We ran r²SCAN on an O atom (bonded to 2 In and 1 Ga; 2.79 Å from the defect) at an O vacancy holding one H (charge -1; as H on metal; the missing O was bonded to 1 In and 2 Ga; nearest metals Ga at 1.6 Å, In at 1.7 Å, Ga at 2.1 Å, In at 3.5 Å and In at 3.6 Å) in amorphous In-Ga-Zn-O (In:Ga:Zn = 4:1:1) (remark: not checked against measurements; a learned potential made the glass; it may ionize in a larger cell; metals trap two of the electrons, and in HSE06 such forms are almost never as stable as charge +1; without the cell's charged background, about 0.2 eV higher per unit of positive charge; with the core hole its sign may differ) and found that its initial-state O 1s core-level binding energy shift relative to the O average in the defect-free film is -0.19 eV and its defect-induced initial-state shift in the O 1s binding energy of the same atom is 0.25 eV.

When an O atom (bonded to 1 Ga and 2 Zn; 1.49 Å from the defect) at interstitial H (charge -1; as a hydroxyl; nearest metals Zn at 2.5 Å, Zn at 2.6 Å, Zn at 2.6 Å, Ga at 2.7 Å and In at 2.7 Å) in amorphous In-Ga-Zn-O (In:Ga:Zn = 2:1:3) is calculated with r²SCAN (remark: not checked against measurements; a learned potential made the glass; it may ionize in a larger cell; metals trap two of the electrons, and in HSE06 such forms are almost never as stable as charge +1; without the cell's charged background, about 0.2 eV higher per unit of positive charge; with the core hole its sign may differ), the initial-state O 1s core-level binding energy shift relative to the O average in the defect-free film is 0.13 eV and the defect-induced initial-state shift in the O 1s binding energy of the same atom is 0.24 eV.

When an O atom (bonded to 3 Ga; 3.08 Å from the defect) at interstitial H (charge -1; as H on metal; nearest metals Ga at 1.5 Å, Ga at 2.4 Å, Ga at 2.6 Å, Ga at 3.0 Å and Ga at 3.1 Å) in amorphous gallium-zinc oxide (5:1 Ga:Zn) is calculated with r²SCAN (remark: not checked against measurements; a learned potential made the glass; usually not the lowest form at this charge; without the cell's charged background, about 0.2 eV higher per unit of positive charge; with the core hole its sign may differ), the initial-state O 1s core-level binding energy shift relative to the O average in the defect-free film is -0.10 eV and the defect-induced initial-state shift in the O 1s binding energy of the same atom is 0.07 eV.

We ran r²SCAN on an O atom (bonded to 4 In; 2.50 Å from the defect) at interstitial H (charge -1; as H on metal; nearest metals In at 1.8 Å, In at 2.0 Å, In at 3.1 Å, In at 3.2 Å and In at 3.2 Å) in glassy In<sub>2</sub>O<sub>3</sub> (remark: not checked against measurements; a learned potential made the glass; usually not the lowest form at this charge; without the cell's charged background, about 0.2 eV higher per unit of positive charge; with the core hole its sign may differ) and found that its initial-state O 1s core-level binding energy shift relative to the O average in the defect-free film is 0.24 eV and its defect-induced initial-state shift in the O 1s binding energy of the same atom is -0.18 eV.